DFT results

calcium manganese pyrophosphate (P2₁/c) by r2SCAN+U -> conduction-band density-of-states effective mass 0.51 mₑ, N_c at 300 K 9.2e+18 cm^-3, energy separation to the next conduction band of the same spin 0.56 eV, density of states effective mass of holes 14 mₑ, 300 K effective density of valence-band states N_V 1.4e+21 cm^-3, energy separation to the next valence band of the same spin 0.13 eV
BaAc2ZnO5 (I4/mcm) by DFT (r2SCAN) -> conduction-band density-of-states effective mass 0.97 mₑ, N_c at 300 K 2.4e+19 cm^-3, energy separation between the two lowest conduction bands 0.83 eV, effective mass of holes 1.5 mₑ, density of states effective mass of holes 2.5 mₑ, 300 K effective density of valence-band states N_V 9.8e+19 cm^-3
KHgAsO₄ (I-4) by DFT (r2SCAN) -> conduction-band density-of-states effective mass 0.55 mₑ, N_c at 300 K 1e+19 cm^-3, effective mass of holes 11 mₑ, density of states effective mass of holes 22 mₑ, 300 K effective density of valence-band states N_V 2.6e+21 cm^-3, energy separation ΔE to the next valence band 0.18 eV
LiMn₂F₆ (C2) by r2SCAN+U -> conduction-band density-of-states effective mass 6.2 mₑ, N_c at 300 K 3.9e+20 cm^-3, energy separation to the next conduction band of the same spin 3.33 eV, separation between the spin-up and spin-down conduction band minima 2.19 eV, effective mass of holes 6.8 mₑ, density of states effective mass of holes 8.6 mₑ
Mn3GeBr8 (R-3m) by r2SCAN+U+rVV10 -> conduction-band density-of-states effective mass 2.1 mₑ, N_c at 300 K 7.6e+19 cm^-3, energy separation to the next conduction band of the same spin 0.00 eV, effective mass of holes 2.6 mₑ, density of states effective mass of holes 6.7 mₑ, 300 K effective density of valence-band states N_V 4.3e+20 cm^-3
KNp₃O₉ (Pm) by DFT (r2SCAN) -> conduction-band density-of-states effective mass 2.6 mₑ, N_c at 300 K 1e+20 cm^-3, energy separation to the next conduction band of the same spin 0.04 eV, separation between the spin-up and spin-down conduction band minima 0.13 eV, effective mass of holes 4.1 mₑ, density of states effective mass of holes 4.1 mₑ
Na3NiCr2S6 (C2/m) by DFT (r2SCAN) -> conduction-band density-of-states effective mass 7.7 mₑ, N_c at 300 K 5.3e+20 cm^-3, energy separation to the next conduction band of the same spin 0.63 eV, effective mass of holes 2.2 mₑ, density of states effective mass of holes 2.8 mₑ, 300 K effective density of valence-band states N_V 1.2e+20 cm^-3
Na₂AgPdF₆ (P1) by DFT (r2SCAN) -> conduction-band density-of-states effective mass 2.8 mₑ, N_c at 300 K 1.2e+20 cm^-3, energy separation to the next conduction band of the same spin 3.41 eV, separation between the spin-up and spin-down conduction band minima 0.44 eV, effective mass of holes 1.8 mₑ, density of states effective mass of holes 1.4 mₑ
K₂BaFeO₄ (I-4) by r2SCAN+U -> conduction-band density-of-states effective mass 6.2 mₑ, N_c at 300 K 3.9e+20 cm^-3, energy separation to the next conduction band of the same spin 0.59 eV, effective mass of holes 22 mₑ, density of states effective mass of holes 18 mₑ, 300 K effective density of valence-band states N_V 2e+21 cm^-3
EuH₂SiO₄ (I-42d) by DFT (r2SCAN) -> conduction-band density-of-states effective mass 0.27 mₑ, N_c at 300 K 3.6e+18 cm^-3, energy separation to the next conduction band of the same spin 0.51 eV, separation between the spin-up and spin-down conduction band minima 0.26 eV, energy separation to the next valence band of the same spin 0.00 eV
KTcCl₅ (P-1) by r2SCAN+rVV10 -> conduction-band density-of-states effective mass 5.0 mₑ, N_c at 300 K 2.8e+20 cm^-3, energy separation to the next conduction band of the same spin 0.13 eV, effective mass of holes 5.2 mₑ, density of states effective mass of holes 5.9 mₑ, 300 K effective density of valence-band states N_V 3.6e+20 cm^-3
(C₆H₆O₂)(C₁₀H₂N₄) (P-1) by r2SCAN+rVV10 -> conduction-band density-of-states effective mass 2.2 mₑ, N_c at 300 K 8.1e+19 cm^-3, energy separation between the two lowest conduction bands 0.86 eV, effective mass of holes 4.5 mₑ, density of states effective mass of holes 6.9 mₑ, 300 K effective density of valence-band states N_V 4.6e+20 cm^-3
cerium oxyselenide (P-3m1) by DFT (r2SCAN) -> conduction-band density-of-states effective mass 8.8 mₑ, N_c at 300 K 6.6e+20 cm^-3, energy separation to the next conduction band of the same spin 0.01 eV, effective mass of holes 36 mₑ, density of states effective mass of holes 29 mₑ, 300 K effective density of valence-band states N_V 3.9e+21 cm^-3
KZnP (P-6m2) by r2SCAN+rVV10 -> conduction-band density-of-states effective mass 1.4 mₑ, N_c at 300 K 4.1e+19 cm^-3, energy separation between the two lowest conduction bands 1.41 eV, effective mass of holes 0.45 mₑ, density of states effective mass of holes 1.4 mₑ, 300 K effective density of valence-band states N_V 4e+19 cm^-3
Cu3FeO6 (Cmmm) by r2SCAN+U -> conduction-band density-of-states effective mass 1.3 mₑ, N_c at 300 K 3.9e+19 cm^-3, energy separation to the next conduction band of the same spin 0.04 eV, effective mass of holes 1.8 mₑ, density of states effective mass of holes 2.4 mₑ, 300 K effective density of valence-band states N_V 9.5e+19 cm^-3
Rb₄La₃CeSe₈ (R-3m) by r2SCAN+rVV10 -> conduction-band density-of-states effective mass 12 mₑ, N_c at 300 K 9.9e+20 cm^-3, energy separation to the next conduction band of the same spin 0.00 eV, separation between the spin-up and spin-down conduction band minima 0.05 eV, density of states effective mass of holes 16 mₑ, 300 K effective density of valence-band states N_V 1.6e+21 cm^-3